{"formula": "gaseous Mo(iPrCp)2H", "case": "name: hydridobis(isopropylcyclopentadienyl)molybdenum", "xc": "G0W0@ωB97X-D3(BJ)//ωB97X-D3(BJ)", "remark": "not checked against measurements", "binding energy of occupied level 1 (counted from the highest, with levels of like energy grouped) [eV]": 5.8, "binding energy of occupied level 2 (counted from the highest, with levels of like energy grouped) [eV]": 6.2, "binding energy of occupied level 3 (counted from the highest, with levels of like energy grouped) [eV]": 6.6, "binding energy of occupied level 4 (counted from the highest, with levels of like energy grouped) [eV]": 8.4, "binding energy of occupied level 5 (counted from the highest, with levels of like energy grouped) [eV]": 8.6, "binding energy of occupied level 6 (counted from the highest, with levels of like energy grouped) [eV]": 9.3}
{"formula": "hydroxylated m-HfO2(-111) with 2.3 terminal OH, 2.3 bridging OH and 2.3 H2O per nm²", "case": "surface O atom (bonded to 3 Hf, and to O of the adsorbate; 1.7 Å below the adsorbate-free surface's top heavy atom) beside adsorbed atomic O, coverage = 0.76/nm2", "xc": "r2SCAN on r2SCAN+rVV10 geometries", "remark": "less sure, as electrons probably drifted into a level that the hole pulls down", "Bader charge of O (with the core hole, counting its charge) [e]": -0.46}
{"formula": "interstitial Ta in amorphous Ni60Nb40", "case": "initial guess: largest voids, structure relaxed, mean across sites", "xc": "PBEsol on r2SCAN geometries", "remark": "the same calculation in r2SCAN missed its lab check; a learned potential made the glass; single hops understate the barrier to diffusion", "barrier of the easiest single hop [eV]": 1.65}
{"formula": "amorphous phase of In-Ga-Zn-O with 1:1:2 cation stoichiometry", "case": "O atom (bonded to 1 In, 1 Ga and 2 Zn at 1.87 to 2.31 Å), pristine, quenched model 8", "xc": "r²SCAN", "remark": "such values missed their lab check; a learned potential made the glass", "quadrupole coupling C_Q of ¹⁷O [MHz]": 3.53, "field-gradient asymmetry η": 0.16}
{"formula": "hydroxylated bixbyite Y2O3(111), with 3.1 bridging OH per nm²", "case": "band of the Mo-Cl stretch of Cl bonded to Mo (mixed with the skeletal bend at Mo bonded to Cl and three O; one mode per cell) at the reacting site after the step O-H* + MoO2Cl2 → O-MoO2Cl* + HCl, 1.9 nm² cell", "xc": "PBEsol", "remark": "the product may have lower forms", "mean length of the stretching bonds [Å]": 2.260}
{"formula": "clean Ge(100)-p(2×2) surface with asymmetric dimers", "case": "Hf atom (bonded to 4 I, and to Ge of the surface) of intact adsorbed HfI4, coverage = 0.78/nm2", "xc": "PBEsol ΔSCF on r2SCAN+rVV10 geometries", "remark": "its lab check passed, but had no case like this; its calibration, in a metal, may not carry over; less sure, as electrons probably drifted into a level that the hole pulls down; less sure for a transition metal in a compound", "core-level Hf 4f7/2 binding energy (from the vacuum level of the adsorbate-free surface, calibrated to one measured line) [eV]": 21.11}
{"formula": "wurtzite gallium nitride", "sg": "#186", "case": "Rh on the Ga site, charge +1, spin 1/2, about C1 symmetry, nucleus: Ga with 4 N at 1.93 to 1.97 Å, 3.19 Å from the atom with the most spin", "xc": "DD-PBE0 on HSE06 geometries", "remark": "the isotropic part lacks core polarization", "isotropic ⁶⁹Ga hyperfine coupling a [MHz]": -22.0, "axial ⁶⁹Ga hyperfine coupling b (A∥ = a + 2b) [MHz]": -0.92}
{"formula": "one Fe atom on suspended single-layer 1H-MoSe2 with a vacancy cluster of one Mo plus its six nearest-neighbour Se atoms", "xc": "RPBE on r2SCAN+rVV10 geometries", "remark": "not checked against measurements; the empty opening is metastable; assumes that the spin changes freely; leaving the opening costs more; a lower state that displaces an atom of the sheet isn't counted", "barrier to pass through the sheet from its deepest site [eV]": 0.52}
{"formula": "CH3CH(CH3)NCHCH3 adsorbed on Al/Cu-terminated η2-CuAl(001) (axes b < c < a)", "xc": "optB88-vdW//rev-vdW-DF2", "remark": "the same calculation in rev-vdW-DF2 missed its lab check on binding energies", "harmonic free energy of adsorption at 10 Pa (200 °C) [eV]": -0.46, "harmonic free energy of adsorption at 10 Pa (300 °C) [eV]": -0.17, "harmonic free energy of adsorption at 10 Pa (400 °C) [eV]": 0.13}
{"formula": "NH2 adsorbed on Rh(111) already carrying 3.0 PF3 adsorbates per square nanometre", "case": "slab cell with a surface area of 1.01 nm²", "xc": "rev-vdW-DF2", "net Bader charge on the adsorbate [e]": -0.20, "work function change on adsorption [eV]": -0.30, "highest harmonic wavenumber of the adsorbate [cm-1]": 3409}
{"formula": "indium zinc oxide (amorphous, 1 In per 3 Zn)", "case": "O atom (bonded to 1 In and 3 Zn; 3.04 Å from the defect) at an O vacancy with one H 3.0 Å away (charge -1; as H on metal; the missing O was bonded to 1 In and 3 Zn; the metals nearest to the vacant site are Zn at 1.4 Å, Zn at 1.5 Å, In at 2.1 Å, Zn at 2.5 Å and Zn at 3.2 Å)", "xc": "LAK on r2SCAN geometries", "remark": "such values missed their lab check; a learned potential made the glass; it may ionize in a larger cell; metals trap two of the electrons, and in HSE06 such forms are almost never as stable as charge +1", "quadrupole coupling C_Q of ¹⁷O [MHz]": 3.99}
{"formula": "HfZrO4", "sg": "P21", "case": "Na on Zr's site, an ordered alloy", "xc": "HSE06", "highest stable charge [e]": 1, "lowest stable charge [e]": -3}
{"formula": "rhombohedral perovskite LAO", "case": "F_i diffusion, path: the lowest for long-range travel within one plane, charge +1", "xc": "HSE06", "remark": "rough, as the host's stress is far from linear; depends on the cell's size; a rival form or path lies close; not checked against measurements", "migration volume (positive if pressure raises the barrier) [Å³]": 2.2, "slope of the migration barrier with tensile biaxial strain in the (001) plane [meV/%]": 24, "slope of the migration barrier with tensile strain under uniaxial stress along [100] (minimum over orientations) [meV/%]": -100, "slope of the migration barrier with tensile strain under uniaxial stress along [100] (maximum over orientations) [meV/%]": 65}
{"formula": "amorphous In3GaZn2O8 capped with amorphous HfO2", "case": "In atom (bonded to 6 O at 2.03 to 2.36 Å; bonded to the added O; 0.9 Å into the amorphous In3GaZn2O8 from the interface) at interstitial O (charge -2; 0.7 Å into the amorphous HfO2 from the interface) in a stack", "xc": "PBEsol ΔSCF on HSE06 geometries", "remark": "atoms' shifts narrowly missed their lab check; one small model of the interface; includes a wider rearrangement of the stack", "core-level In 3d binding-energy shift (relative to the same atom without the defect) [eV]": -0.79, "initial-state part of the In 3d shift (relative to the same atom without the defect) [eV]": -0.81, "final-state (screening) part of the In 3d shift (relative to the same atom without the defect) [eV]": 0.02}
{"formula": "orthorhombic Hf0.5Zr0.5O2 slab between the (111) surfaces of two TiN electrodes", "case": "O atom (bonded to 2 Hf at 2.08 to 2.12 Å, 1 Zr at 2.40 Å and 1 La at 2.44 Å; bonded to the added La; 4.1 Å into the orthorhombic Hf0.5Zr0.5O2 from the electrode's outer plane that the polarization points towards) at La on Zr's site (2.5 Å into the orthorhombic Hf0.5Zr0.5O2 from the electrode's outer plane that the polarization points towards) in a stack", "xc": "r²SCAN", "remark": "one small model of the interface; the stack's own moments are left out", "Bader charge of O (ground state) [e]": -1.38}
{"formula": "hydroxylated anatase TiO2(001), with 4.7 terminal OH per nm²", "case": "Si atom (in Cl5Si2; bonded to 3 Cl and Si) of the adsorbed product of the step O-H* + Si2Cl6 → O-Si(SiCl3)Cl2* + HCl (SiCl3 = trichlorosilyl), coverage 0.78 per nm²", "xc": "r2SCAN ΔSCF on r2SCAN+rVV10 geometries", "remark": "not checked against measurements; the real surface's full reconstruction is left out; the product may have lower forms", "core-level Si 2p3/2 binding-energy shift (relative to Si bonded to 3 Cl and Si in gaseous Si2Cl6) [eV]": -1.10, "initial-state part of the Si 2p3/2 shift (relative to Si bonded to 3 Cl and Si in gaseous Si2Cl6) [eV]": -0.16, "final-state (screening) part of the Si 2p3/2 shift (relative to Si bonded to 3 Cl and Si in gaseous Si2Cl6) [eV]": -0.94}
{"formula": "the reactant complex of the gas-phase reaction Mo(cyclo[CH2CHCHCHCHCHCH])(CO)2 + Si(OH)3(Si(OH)3) → Mo(cyclo[CH2CHCHCHCHCHCH])(Si(OH)3)2(CO)2", "case": "singlet; second reactant: a molecular model of an oxygen vacancy, which is an Si-Si bond; surface modeled: silica", "xc": "ωB97X-D3(BJ)", "Si-Si distance (bond that the reaction breaks) [Å]": 2.33, "Si-Si Mayer bond order (bond that the reaction breaks)": 0.87, "Mo-Si distance (shorter bond that the reaction forms) [Å]": 3.38, "Mo-Si Mayer bond order (shorter bond that the reaction forms)": 0.04, "Mo-Si distance (longer bond that the reaction forms) [Å]": 4.12, "Mo-Si Mayer bond order (longer bond that the reaction forms)": 0.00}
{"formula": "alpha-quartz SiO2", "sg": "P3221", "case": "C on O's site next to interstitial Cu, charge +2, spin 1/2, about C1 symmetry, nucleus: O with 2 Si at 1.68 to 1.69 Å and 1 Cu at 1.86 Å, 2.54 Å from the atom with the most spin", "xc": "HSE06", "remark": "may be spin-contaminated", "isotropic ¹⁷O hyperfine coupling a [MHz]": 22.6, "axial ¹⁷O hyperfine coupling b (A∥ = a + 2b) [MHz]": 6.64, "quadrupole coupling eQVzz/h of ¹⁷O [MHz]": 5.66, "field-gradient asymmetry η": 0.13, "net spin on the atom (in its Voronoi cell) [electrons]": -0.024, "net s spin on the atom (in its PAW sphere) [electrons]": -0.003}
{"formula": "parallel bilayer of H-WTe2 on GaS in AbbA BcB stacking", "case": "site letters run upward, cations lowercase and anions uppercase, layers constrained to equal in-plane lattice constants", "xc": "HSE06 on r2SCAN+rVV10 geometries", "remark": "not checked against measurements", "valence band maximum relative to the vacuum above (at K) [eV]": -5.015, "share of the valence band maximum on layer 1 from the bottom [%]": 0.00, "share of the valence band maximum on layer 2 from the bottom [%]": 100, "conduction band minimum relative to the vacuum above (at K) [eV]": -3.615, "share of the conduction band minimum on layer 1 from the bottom [%]": 0.00, "share of the conduction band minimum on layer 2 from the bottom [%]": 100}
{"formula": "tetragonal perovskite BTO", "case": "Mn at an interstitial site", "xc": "HSE06", "remark": "the perfect host is probably unstable at 0 K; a lower state may be missing; less sure for a partly filled d or f shell; the host's gap is unsure; this method missed its lab check", "transition level above valence band (+3/+2) [eV]": 2.78, "transition level below conduction band (+3/+2) [eV]": 0.57}
{"formula": "TiSi2(s) growth from the gas-phase reactants TiF4 + 2 Si2Cl6 + 6 H2 with 2 SiF2 and 12 HCl as gaseous by-products", "xc": "ωB97M-V with measured sublimation enthalpies and rev-vdW-DF2's formation energy of the solid", "remark": "this method missed its lab check", "reaction enthalpy at 298 K [eV]": 9.84}
{"formula": "substitutional Cl at the O site in a-InGaZnO with In:Ga:Zn = 4:2:3", "case": "3-fold O site, pre-defect bonds to In of 2.05/2.10/2.11 Å", "xc": "HSE06 (relaxed in HSE06)", "remark": "a learned potential made the glass; not checked against measurements; one site in one model; includes a lasting rearrangement of the glass", "Fermi level, counted upwards from the conduction band minimum, at which the ion takes two electrons and parts into a neutral O vacancy and a distant ion (charge +1) [eV]": 0.58}
{"formula": "CH3C(CH2)(CH3)NH2/Co(0001)", "xc": "rev-vdW-DF2", "shortest bond from adsorbate C to surface Co [Å]": 2.07, "shortest bond from adsorbate H to surface Co [Å]": 1.82, "shortest bond from adsorbate N to surface Co [Å]": 2.08, "C-H bond length within the adsorbate [Å]": 1.15, "longest C-C bond length within the adsorbate [Å]": 1.54, "C-N bond length within the adsorbate [Å]": 1.50}
{"formula": "intermetallic ScAl", "sg": "#221", "case": "Nb dissolved, Δμi ≤ 0 and vacancy E_f ≥ 0 as the only bounds on the rich limits, no limits from other compounds", "xc": "RPBE on r2SCAN geometries", "remark": "the same calculation in r2SCAN missed its lab check; this route is in doubt", "equilibrium activation energy of diffusion by Sc vacancies, from its most stable site (Sc-rich) [eV]": 4.00, "equilibrium activation energy of diffusion by Al vacancies, from its most stable site (Sc-rich) [eV]": 3.08, "equilibrium activation energy of diffusion by Sc vacancies, from its most stable site (Al-rich) [eV]": 1.47, "equilibrium activation energy of diffusion by Al vacancies, from its most stable site (Al-rich) [eV]": 4.01}